Computed values

We ran DFT (r2SCAN) on NiAu2Zn4 (I4/mmm) and found that its closest Ni–Zn contact distance is 2.45 Å and its closest Au–Zn contact distance is 2.68 Å. When TiNb3Mn8 (Cm) is calculated with DFT (r2SCAN), the Mn–Mn nearest-neighbor distance is 2.38 Å, the closest Ti–Mn contact distance is 2.79 Å and the closest Nb–Mn contact distance is 2.81 Å. We ran DFT (r2SCAN) on intermetallic Sr13Ir2 (No. 2) and found that its closest Sr–Ir contact distance is 2.91 Å and its Sr–Sr nearest-neighbor distance is 4.08 Å. When Ag2ScTi2S6 (P-31m) is calculated with DFT (r2SCAN), the closest Ti–S contact distance is 2.48 Å, the closest Sc–S contact distance is 2.55 Å and the closest Ag–S contact distance is 2.73 Å. We ran r2SCAN+rVV10 on intermetallic LiEuBi (No. 62) and found that its closest Li–Bi contact distance is 2.86 Å and its closest Li–Eu contact distance is 3.29 Å. We ran r2SCAN+U on rubidium potassium uranium oxide (Rb2KU2O7) (No. 63) and found that its closest U–O contact distance is 1.95 Å, its closest Rb–O contact distance is 2.86 Å and its closest K–O contact distance is 3.01 Å. When intermetallic MgCo6Zn6 (No. 71) is calculated with DFT (r2SCAN), the Co–Co nearest-neighbor distance is 2.42 Å, the closest Co–Zn contact distance is 2.49 Å and the closest Mg–Zn contact distance is 2.76 Å. When sodium mercury thorium sulfide (Na2HgThS4) (No. 10) is calculated with DFT (r2SCAN), the closest Hg–S contact distance is 2.72 Å, the closest Th–S contact distance is 2.79 Å and the closest Na–S contact distance is 2.80 Å. When intermetallic Sr6PtCu (No. 163) is calculated with DFT (r2SCAN), the closest Sr–Pt contact distance is 3.00 Å and the closest Sr–Cu contact distance is 3.10 Å. We ran DFT (r2SCAN) on intermetallic YNi3Ga4 (No. 123) and found that its Ni–Ni nearest-neighbor distance is 2.30 Å, its closest Ni–Ga contact distance is 2.42 Å and its closest Y–Ni contact distance is 3.05 Å. We ran r2SCAN+U on CrNb2O6 (C2/c) and found that its closest Nb–O contact distance is 1.82 Å and its closest Cr–O contact distance is 1.97 Å. When K2TlSeS (P21/m) is calculated with r2SCAN+rVV10, the closest Tl–S contact distance is 2.57 Å, the closest Tl–Se contact distance is 2.81 Å and the closest K–S contact distance is 3.13 Å. We ran r2SCAN+rVV10 on thallium indium chloride (TlInCl4) (No. 141) and found that its closest In–Cl contact distance is 2.37 Å and its closest Tl–Cl contact distance is 3.18 Å. When intermetallic Sr2RuIrIn4 (No. 38) is calculated with DFT (r2SCAN), the closest Ir–In contact distance is 2.76 Å, the closest Ru–In contact distance is 2.76 Å, the closest Sr–Ru contact distance is 3.09 Å and the closest Sr–Ir contact distance is 3.11 Å. We ran r2SCAN+rVV10 on C14H12F2N6O2S (No. 2) and found that its closest H–N contact distance is 1.04 Å, its closest C–H contact distance is 1.08 Å, its closest C–N contact distance is 1.15 Å, its closest C–F contact distance is 1.34 Å, its N–N nearest-neighbor distance is 1.35 Å and its closest O–S contact distance is 1.43 Å. When cesium yttrium sulfide (Cs6YS4) (No. 186) is calculated with r2SCAN+rVV10, the closest Y–S contact distance is 2.60 Å and the closest Cs–S contact distance is 3.52 Å. We ran r2SCAN+rVV10 on ZnBrCl (Cmc21) and found that its closest Zn–Cl contact distance is 2.27 Å and its closest Zn–Br contact distance is 2.41 Å. We ran r2SCAN+rVV10 on La6EuOsBr12 (P-1) and found that its closest La–Os contact distance is 2.77 Å, its closest Eu–Br contact distance is 3.00 Å and its closest La–Br contact distance is 3.01 Å. We ran DFT (r2SCAN) on Ra2YRuO6 (Fm-3m) and found that its closest Ru–O contact distance is 1.97 Å, its closest Y–O contact distance is 2.25 Å and its closest Ra–O contact distance is 2.99 Å. We ran r2SCAN+rVV10 on Cs4CaCl6 (R-3c) and found that its closest Ca–Cl contact distance is 2.75 Å and its closest Cs–Cl contact distance is 3.38 Å. When SrY3(BO3)4 (No. 155) is calculated with DFT (r2SCAN), the closest B–O contact distance is 1.37 Å, the closest Y–O contact distance is 2.22 Å and the closest Sr–O contact distance is 2.58 Å. When intermetallic La2YMgFe (No. 123) is calculated with DFT (r2SCAN), the closest La–Fe contact distance is 2.59 Å, the closest Y–Fe contact distance is 2.77 Å and the closest Y–Mg contact distance is 3.66 Å. When intermetallic Sr2CuZn6Al (No. 166) is calculated with DFT (r2SCAN), the closest Cu–Zn contact distance is 2.35 Å, the closest Zn–Al contact distance is 2.58 Å and the closest Sr–Zn contact distance is 3.31 Å. We ran DFT (r2SCAN) on tantalum vanadium boride (Ta2VB4) (No. 71) and found that its B–B nearest-neighbor distance is 1.70 Å, its closest Ta–B contact distance is 2.33 Å and its closest V–B contact distance is 2.39 Å. We ran DFT (r2SCAN) on intermetallic BaIrZn2In (No. 123) and found that its closest Ir–Zn contact distance is 2.47 Å, its closest Ir–In contact distance is 2.54 Å and its closest Ba–In contact distance is 3.50 Å. When intermetallic HfIn (No. 12) is calculated with DFT (r2SCAN), the Hf–Hf nearest-neighbor distance is 3.04 Å and the closest Hf–In contact distance is 3.07 Å. When titanium vanadium nitride (Ti7VN8) (No. 225) is calculated with DFT (r2SCAN), the closest Ti–N contact distance is 2.10 Å and the closest V–N contact distance is 2.12 Å. When Cs2CrCl2F4 (I4/mmm) is calculated with r2SCAN+U+rVV10, the closest Cr–F contact distance is 1.81 Å, the closest Cr–Cl contact distance is 2.33 Å and the closest Cs–F contact distance is 3.25 Å. When TmMoO4Br (No. 2) is calculated with DFT (r2SCAN), the closest Mo–O contact distance is 1.74 Å, the closest Tm–O contact distance is 2.20 Å and the closest Tm–Br contact distance is 2.85 Å. When intermetallic Hf2MoRu (No. 123) is calculated with DFT (r2SCAN), the closest Hf–Ru contact distance is 2.81 Å and the closest Hf–Mo contact distance is 2.85 Å. When C14 Nb2Ni3Si is calculated with DFT (r2SCAN), the closest Ni–Si contact distance is 2.37 Å and the closest Nb–Ni contact distance is 2.76 Å. When BaMg6Au3 (P21/m) is calculated with DFT (r2SCAN), the closest Mg–Au contact distance is 2.62 Å and the closest Ba–Au contact distance is 3.38 Å.